DFT results

1. Mg2Cd3S2Se3 [Cm]: MS-B86bl hole mass (harmonic mean over directions) 0.595 m_e
2. Rb4ZnCdPbSn [Cm]: HSE06 hole mass (harmonic mean over directions) 0.959 m_e
3. CaMgP2Se6 [#146], nanosheet, 4L: r²SCAN+rVV10 hole mass (harmonic mean over directions) 0.866 m_e
4. Al2Se2Te [I41md]: MS0 hole mass (harmonic mean over directions) 1.644 m_e
5. RbKZrCl6 [#82]: WC (remark: doubtful) hole mass (harmonic mean over directions) 2.391 m_e
6. Mg2Cd2SeTe3 [#6]: vdW-DF3-opt2 hole mass (harmonic mean over directions) 0.350 m_e
7. Ag2SnS2Se [Cmc21]: r2SCAN (remark: doubtful) hole mass (harmonic mean over directions) 0.236 m_e
8. SrCa3Ge2S8 [#5]: PBEsol hole mass (harmonic mean over directions) 0.844 m_e, energy of mixing from Ca2GeS4 and Sr2GeS4 in the Fddd structure 2.117 meV/atom